First-principles data

## an adlayer of atomic Cl on Al/Sc-terminated Al3Sc(111), 1.16 nm² cell
rev-vdW-DF2 results
remark: not checked against measurements
ΔE_f per adsorbate at 0.9 nm^-2 vs. Cl2(g), mean: -2.60 eV
ΔE_f per adsorbate at 3.4 nm^-2 vs. Cl2(g), mean: -2.58 eV
ΔE_f per adsorbate at 5.2 nm^-2 vs. Cl2(g), mean: -2.52 eV
ΔE_f per adsorbate at 6.9 nm^-2 vs. Cl2(g), mean: -2.47 eV
ΔE_f per adsorbate at 8.6 nm^-2 vs. Cl2(g), mean: -2.41 eV
ΔE_f per adsorbate at 10.3 nm^-2 vs. Cl2(g), mean: -2.37 eV

## W-covered tetragonal WSi2(112) surface with Si termination (atomic W adlayer), 1.24 nm² cell
r2SCAN+rVV10//rev-vdW-DF2 results
remark: not checked against measurements; the surface itself rearranges; at best metastable in rev-vdW-DF2; lies above a mixture of thinner and denser layers in rev-vdW-DF2; may be far too high, as forms that rebuild the surface were set aside
adsorbate formation energy averaged over the layer, 8.0 nm⁻², taking W(s) as the zero of energy for W: 1.13 eV
adsorbate formation energy averaged over the layer, 12.9 nm⁻², taking W(s) as the zero of energy for W: 1.11 eV
adsorbate formation energy averaged over the layer, 14.5 nm⁻², taking W(s) as the zero of energy for W: 1.11 eV

## atomic I overlayer on the Al-Ir co-terminated (110) face of IrAl, 1.02 nm² cell
RPBE//rev-vdW-DF2 results
remark: not checked against measurements
ΔE_f per adsorbate at 6.8 nm^-2 vs. I2(g), mean: -0.88 eV
ΔE_f per adsorbate at 7.8 nm^-2 vs. I2(g), mean: -0.69 eV
ΔE_f per adsorbate at 8.8 nm^-2 vs. I2(g), mean: -0.40 eV

## an adlayer of atomic I on Al-terminated θ-CuAl2(001), 1.46 nm² cell
rev-vdW-DF2 results
remark: not checked against measurements
ΔE_f per adsorbate at 6.2 nm^-2 vs. I2(g), mean: -1.64 eV
ΔE_f per adsorbate at 6.8 nm^-2 vs. I2(g), mean: -1.51 eV

## acac adlayer on mixed Al/Rh-terminated RhAl(110), 1.01 nm² cell, acac: acetylacetonate
RPBE//rev-vdW-DF2 results
remark: not checked against measurements; the surface itself rearranges
integral formation energy per adsorbate at 4.9 nm⁻² coverage, vs. CH4(g), H2O(g) and H2(g): 7.29 eV

## layer of adsorbed CN on silicon-terminated NiSi2 (111), 1.15 nm² cell
r2SCAN+rVV10//rev-vdW-DF2 results
remark: not checked against measurements
integral formation energy per adsorbate at 0.9 nm⁻² coverage, vs. CH4(g), NH3(g) and H2(g): 2.86 eV
integral formation energy per adsorbate at 3.5 nm⁻² coverage, vs. CH4(g), NH3(g) and H2(g): 3.00 eV
integral formation energy per adsorbate at 5.2 nm⁻² coverage, vs. CH4(g), NH3(g) and H2(g): 3.06 eV
integral formation energy per adsorbate at 7.8 nm⁻² coverage, vs. CH4(g), NH3(g) and H2(g): 3.13 eV

## layer of N adatoms on the Si-terminated (111) surface of CoSi2, 1.12 nm² cell
rev-vdW-DF2 results
remark: not checked against measurements
ΔE_f per adsorbate at 0.9 nm^-2 vs. N2(g), mean: 0.40 eV

## NH/ZrSi2(021) adlayer (Si-terminated substrate, axes c < a < b), 0.92 nm² cell
r2SCAN+rVV10//rev-vdW-DF2 results
remark: not checked against measurements; the surface itself rearranges
E_f per adsorbate at 8.7 nm⁻² (average, referenced to NH3(g) and H2(g)): -0.63 eV
E_f per adsorbate at 10.9 nm⁻² (average, referenced to NH3(g) and H2(g)): -0.59 eV
E_f per adsorbate at 13.1 nm⁻² (average, referenced to NH3(g) and H2(g)): -0.51 eV